{"compound": "monoclinic indium gallium zinc oxide", "space_group": "No. 10", "system": "N-Zn pair (N_O–Zn_Ga), with its cations ordered, on the O site with 1 Ga + 3 In neighbours at a mean 2.15 Å, net spin 1 μB at charge +3 and 2 μB at charge +2, in a metastable form at charge +2", "method": "HSE06", "remark": "it has rearranged away from the named sites; an unsure charge correction; such barriers missed their lab check, and real ones can be far lower", "classical h⁺ capture barrier (CCD curve crossing, q_initial = +2) [eV]": 0.71}
{"compound": "atomic oxygen incorporated interstitially just below the (100)-oriented Cu surface", "system": "the most weakly bound atom of an adsorbed layer of 5.1 O atoms/nm² (3 per cell), with the others left on the surface, most stable site up to 2.15 Å deep", "method": "rev-vdW-DF2", "remark": "this method missed its lab check on pure metals", "energy relative to adsorbed O [eV]": 1.14}
{"compound": "cubic boron monophosphide", "space_group": "No. 216", "system": "substitutional Ge on the P site at the P-core 30° Shockley partial, Burgers vector 1/6⟨112⟩, line along ⟨110⟩, glide plane (111), core structure: glide set, with its core atoms paired along the line, one defect per 12.8 Å of line", "method": "r2SCAN", "remark": "this method missed its lab check in Si; includes the potential of a charged line, which depends on the cell", "dislocation binding energy of the defect with charge -1, positive if attractive [eV]": 0.92}
{"compound": "2×1-reconstructed clean Si(001) surface at +1.5% biaxial in-plane strain", "system": "reaction Bi (second layer) + Si (top layer) → Bi (top layer) + Si (second layer) (direct exchange between the top two layers; the two bonded atoms swap places directly, with no adatom or vacancy to help), 2.44 nm² cell", "method": "r2SCAN+rVV10", "remark": "not checked against measurements; a bare dimer is flat rather than buckled in some state; on this stretched face a flat dimer may be lower", "reaction energy [eV]": -1.46, "E_rxn to the product, at the best site located [eV]": -1.53}
{"compound": "bare monoclinic HfO2(-111)", "system": "band of the symmetric C-H stretch of CH3 bonded to Si (the lower in wavenumber of 2 such; one mode per cell) at the reacting site after the step SiMe2(NMe2)2 → SiMe2(NMe2)* + NMe2*, 1.3 nm² cell", "method": "PBEsol", "remark": "not checked against measurements; the product may have lower forms; rough, from few k-points", "in-plane infrared intensity Ix + Iy per cell [km/mol]": 370}
{"compound": "a-Ga-Zn-O (cation ratio Ga:Zn = 2:1)", "system": "Zn atom (bonded to 4 O; to 5 O without the defect; 2.37 Å from the defect) at an O vacancy holding one H (charge +1; as H on metal; the missing O was bonded to 2 Ga and 1 Zn; nearest metals Ga at 1.6 Å, Zn at 2.4 Å, Ga at 2.4 Å, Ga at 3.1 Å and Ga at 3.1 Å)", "method": "HSE06 on r2SCAN geometries", "remark": "such values missed their lab check; a learned potential made the glass", "nuclear quadrupole coupling constant C_Q of ⁶⁷Zn [MHz]": 19.6}
{"compound": "Q³ α-cristobalite SiO2(101) surface (4.9 SiOH nm⁻²)", "system": "band of the Si-O stretch of OH bonded to Si (one mode per cell) at the reacting site after the step O-H* + Ir(EtCp)(cod) → O-Ir(cod)* + EtCpH (cod = 1,5-cyclooctadiene), 1.6 nm² cell", "method": "PBEsol", "remark": "another conformer than in r2SCAN+rVV10; the product may have lower forms", "⟨d⟩ of the stretching bonds [Å]": 1.637}
{"compound": "solid Cr(C15H22)(CO)3 (C15H22 has SMILES Cc1ccc2c(c1)C(C)(C)CCCC2C)", "system": "molecular crystal, space group P212121, 4 formula units per primitive cell", "method": "r2SCAN+rVV10//rev-vdW-DF2", "remark": "the same calculation in rev-vdW-DF2 missed its lab check on differences between like compounds", "sublimation energy at 0 K without ZPE [kJ/mol]": 132.1, "sublimation enthalpy at 298 K, estimated as the static lattice energy magnitude minus 2RT [kJ/mol]": 127.2}